| Compound | Case | Method | Remark | Result |
|---|---|---|---|---|
| freestanding ZrO2 membrane with (111) faces and 6 cation layers, derived from the polar oIII polymorph (Pca2_1) | polar axis c, with 1 × (OH⁻ added on the positive face and H⁺ added on the negative face), doped with 1 Ti for Zr per 46 Å² cell, dopants in the outermost cation layer at the polarization's negative face | r²SCAN+rVV10 | not checked against measurements | solution energy (taking up rutile TiO2 and giving off monoclinic ZrO2) 0.194 eV per Ti |
| a free-standing (110) film of 6 cation layers cut from rutile (P42/mnm) SnO2 | 2×1 cell, bare, doped with 1 Ti for Sn per 43 Å² cell, dopants in the second cation layer | PBEsol on r²SCAN+rVV10 geometries | not checked against measurements | solution energy (taking up rutile TiO2 and giving off rutile SnO2) 0.226 eV per Ti; change on doping in the vacuum-level step (face near the dopants minus far face) 0.15 eV |
| unsupported 6-cation-layer HfO2 (001) slab cleaved from the monoclinic P21/c phase | 2×1 lateral cell (53 Å²), no adsorbates, 1 substitutional Ti at Hf sites, dopants in cation layer 1 from the surface | one-shot HSE06 on r²SCAN+rVV10 orbitals and geometries | not checked against measurements; includes a lasting rearrangement of the host | solution energy (taking up rutile TiO2 and giving off monoclinic HfO2) -0.664 eV per Ti |